Computed values

r²SCAN gives trigonal Ca4Bi2O9 (P-3c1, No. 165) a C11 of 195 GPa, a C12 of 96.9 GPa, a C13 of 67.7 GPa, a C33 of 154 GPa, a C44 of 50.6 GPa and a C14 of 5.0 GPa. r²SCAN predicts that Ti5Sn2C3 (R-3m) has a volume-normalised absorption cross-section of a small spherical particle in water over 400–700 nm of 13 μm²/μm³ and a volume-normalised absorption cross-section of a small spherical particle in water over 700–1350 nm of 6.1 μm²/μm³. r²SCAN predicts that BaGa12O19 (P63mc) has a dE_g/dP of 40.7 meV/GPa, a calculated slope of Eg versus the natural logarithm of volume of -7.43 eV, a calculated direct band gap deformation potential ∂Eg,dir/∂ln V of -7.64 eV and a bulk modulus −V(∂P/∂V) of 183 GPa. r²SCAN predicts that orthorhombic platinum digermanide (Pnnm, No. 58) has an unscreened intraband plasma energy of 4.35 eV, a minimum unscreened plasma energy over polarizations of 3.83 eV, a solar absorptivity of the opaque material of 50 %, a daylight transmittance of a 10 nm film of 28 % and an average interband contribution to Im(ε) in the 800–2500 nm range of 22.